Computed values

With r2SCAN meta-GGA, we obtain for an Y atom occupying a Mg lattice site (Y_Mg) in ordered Mg0.25Zn0.75O [P3m1] (substitution level 1/4) a lattice constant a of 3.315 Å, a lattice constant c of 10.35 Å, a mean distance from the doped site to its 4 nearest neighbours of 2.126 Å and a change in volume per atom of 3.793 %.
Calculations on the (110) surface of ScAlN2 [P4/mmm] (4.3 Å film) with GGA-PBEsol yield an electron affinity of 2.5 eV.
With rSCAN, we obtain for an ultrathin sheet of ordered Sn0.2Ge0.8S1.4Se0.6 (remark: doubtful) an electron affinity of 5.7 eV.
Calculations on rutile-type tungsten dioxide (110) (film 7.0 angstroms in thickness) with GGA-PBEsol yield a density of states within about 0.2 eV of the Fermi level of 0.416 states/eV per atom.